formula	space group	theory	remark	formation energy [eV/atom]
Au-Mg compound AuMg5	P-62m	r2SCAN+SOC	-	-0.23
Ti3VC2Sb2	P3m1	PET-OMAD-S (machine-learned potential)	-	-0.70
ZrGa2Ge (zirconium gallium germanide)	P4/mmm	LDA	-	-0.43
Sr2AlGa3S4Se4	Pm	PET-OMat-S (machine-learned potential)	-	-1.17
Mg-Pt-In compound Mg3Pt2In	P4/mmm	GGA-PBEsol	-	-0.61
RbPbIrH6 (rubidium lead iridium hydride)	P3m1	PET-OMat-S (machine-learned potential)	-	-0.17
Mn-Rh-Pt-Au compound MnRhPtAu	Pmmm	r²SCAN	-	-0.29
Ti6O (titanium oxide)	Cmmm	MS-PBEl	-	-0.78
BiMoN3 (bismuth molybdenum nitride)	Cmcm	HSE	doubtful: two programs disagree under PBEsol	0.34
WNi3Cu2	P4/mmm	GGA-PBEsol	-	0.02
La-Sc-Al compound LaScAl2	P4/mmm	r²SCAN	-	-0.43
Ba2Pt2Zn	Immm	GGA-PBEsol	-	-0.64